Calculated properties

formula; symmetry; system; method; remark; result
Ti2SbTe2; R-3m; -; rVV10; -; "density of states within about 0.2 eV of the Fermi energy 0.742 states/eV per atom; Hill shear modulus 21.84 GPa; polycrystalline Young's modulus (Hill) 55.91 GPa; single-crystal elastic constant C11 87.30 GPa; single-crystal elastic constant C12 26.72 GPa; single-crystal elastic constant C13 25.83 GPa"
Rb2WF4Cl2; C2/m; Se substituting for Cl (Se_Cl), 1 out of 8; optPBE-vdW; -; density of states within about 0.4 eV of the Fermi energy 0.785 states/eV per atom
SnPSe3; P2_1/c; Bi substituting for Se (Bi_Se) (site 2 of 3), 1 out of 24; r2SCAN+rVV10; doubtful: it includes the strain energy of another functional's geometry; ΔE_sub 1.26 eV
CsNa2H2F; Immm; -; r²SCAN; -; atomic volume 18.6 Å³/atom